r²SCAN run on MnAu2 in I4/mmm finished: volume magnetization μ_0M = 0.98 T, spin polarization of the density of states at the Fermi level = -14 % [experiment: saturation moment per atom = 1.16 μB (tetragonal, in a saturating field, field-induced ferromagnetic state, extrapolated to infinite field and 0 K, magnetization)]
r²SCAN run on Gd2Pd6Si in R-3m, no. 166 finished: volume magnetization μ_0M = 1.05 T, spin polarization of the density of states at the Fermi level = 2 %
r²SCAN run on Pu2Ni17 in P6_3/mmc, no. 194 finished: volume magnetization μ_0M = 0.057 T, spin polarization of the density of states at the Fermi level = 75 %
r²SCAN+U run on RbVP2O7 in P2_1/c, no. 14 finished: volume magnetization μ_0M = 0.15 T
r²SCAN run on Ni3IrCu2 in Fddd, no. 70 finished: volume magnetization μ_0M = 0.46 T, spin polarization of the density of states at the Fermi level = -55 %
r²SCAN run on Ni2CuAu in I-4m2, no. 119 finished: volume magnetization μ_0M = 0.29 T, spin polarization of the density of states at the Fermi level = -71 %
r²SCAN run on Fe5Ni3 in Fmmm finished: volume magnetization μ_0M = 2.06 T, spin polarization of the density of states at the Fermi level = -59 % [experiment: Fe0.625Ni0.375 (alloy): saturation moment per atom = 1.914 μB (2 K, mean moment, mainly fcc)]
r²SCAN run on Hf2ZrCo in P4/mmm, no. 123 finished: volume magnetization μ_0M = 0.18 T, spin polarization of the density of states at the Fermi level = -5 %
r²SCAN+rVV10 run on Li2PbPuBr8 in P-1, no. 2 finished: volume magnetization μ_0M = 0.12 T
r²SCAN run on CoZn7 in Fm-3m finished: volume magnetization μ_0M = 0.12 T, spin polarization of the density of states at the Fermi level = -48 %
r²SCAN run on Sc8ZnC4 in C2/m finished: volume magnetization μ_0M = 0.064 T, spin polarization of the density of states at the Fermi level = 25 %
r²SCAN+rVV10 run on UNI in P4/nmm finished: volume magnetization μ_0M = 0.32 T, spin polarization of the density of states at the Fermi level = 100 %
r²SCAN run on Sr4GaBi in C2/c, no. 15 finished: volume magnetization μ_0M = 0.048 T, spin polarization of the density of states at the Fermi level = 23 %
r²SCAN run on LaCo6Sn4 in P-6m2, no. 187 finished: volume magnetization μ_0M = 0.54 T, spin polarization of the density of states at the Fermi level = -2 %
r²SCAN+rVV10 run on CuMnTe4 in P2/m, no. 10 finished: volume magnetization μ_0M = 0.28 T, spin polarization of the density of states at the Fermi level = 19 %
r²SCAN+U+rVV10 run on (NH4)2VOF4·H2O in P2_1/c, no. 14 finished: volume magnetization μ_0M = 0.073 T